Computed values

- Be2Fe2OsSi3 [#123]: DFT (r2SCAN) largest atomic moment 0.82 μB, magnetisation 0.04 T, size of the spin polarisation at Fermi level 44 %, lead of parallel spins over the best other order 10.1 meV per magnetic atom
- Tl2Pb2Cu2GeSiO8 [P-1], temperature: 300: hybrid DFT (HSE06) lattice thermal conductivity along c at 300 K by the Boltzmann equation in HSE06 0.30 W/(m K)
- Ba2MgMoO6 [Fm-3m], temperature: 300: r2SCAN+U lattice thermal conductivity in its best direction at 300 K by the Boltzmann equation in r2SCAN+U 7.02 W/(m K), mean lattice thermal conductivity with one isotope of each element at 300 K by the Boltzmann equation in r2SCAN+U 7.09 W/(m K), share of the heat-carrying phonons' scattering that is by four-phonon collisions at 300 K by the Boltzmann equation in r2SCAN+U 5.8 %, free path beyond which half of the heat is carried at 300 K by the Boltzmann equation in r2SCAN+U 45.6 nm, lattice thermal conductivity along a at 300 K by the Boltzmann equation in r2SCAN+U 7.02 W/(m K), lattice thermal conductivity along b at 300 K by the Boltzmann equation in r2SCAN+U 7.02 W/(m K)
- CeO10Th4 [#139]: hybrid DFT (HSE06) calculated least direct gap 3.52 eV, density 9.57 g/cm³, energy above competing phases 7 meV/atom
- GaLu3Mg2O12Ti2 [#142]: hybrid DFT (HSE06) calculated least direct gap 5.17 eV
- As4Ge4HfTa3 [#99]: DFT (r2SCAN) bulk modulus 147 GPa
- CuAgP4 [P21], temperature: 300: DFT (r2SCAN) lattice thermal conductivity in its best direction at 300 K by the Boltzmann equation in r2SCAN 1.07 W/(m K), mean lattice thermal conductivity with one isotope of each element at 300 K by the Boltzmann equation in r2SCAN 0.80 W/(m K), share of the heat-carrying phonons' scattering that is by four-phonon collisions at 300 K by the Boltzmann equation in r2SCAN 25.0 %, free path beyond which half of the heat is carried at 300 K by the Boltzmann equation in r2SCAN 5.2 nm, lattice thermal conductivity along a at 300 K by the Boltzmann equation in r2SCAN 0.61 W/(m K), lattice thermal conductivity along b at 300 K by the Boltzmann equation in r2SCAN 0.81 W/(m K)
- (20-21) Os3Re surface [#194]: DFT (r2SCAN) work function 5.21 eV
- CaSe4Sm2 [#122]: HSEsol (remark: 4f moments left out) magnetic moment 0.00 μB per atom
- Na2Si2O5 [P21]: hybrid DFT (HSE06) calculated band gap 6.34 eV
- Ga3KP4Sn [#156]: r2SCAN+rVV10 formation energy -0.47 eV per atom
- half-Heusler NiSnTi [#216]: perturbation theory (r2SCAN) electronic permittivity, as AMSET was given it 21.4
- InGa12AlN14 [Pmc21]: DFT (r2SCAN) magnetic moment 0.00 μB per atom
- Fe5O6 [#4], gap: own, wavelength: 589, thickness: 30: r2SCAN+U calculated height of the onset of absorption above the band gap 0.03 eV, refractive index at 589 nm 2.34, birefringence at 589 nm 0.588
- Al2GeO5 [#15]: DFT (r2SCAN) shear modulus 138 GPa, Young's modulus 347 GPa
- TaIrSn [F-43m]: DD-r2SCANH with spin-orbit coupling excess of the least direct gap over the band gap by DD-r2SCANH 0.81 eV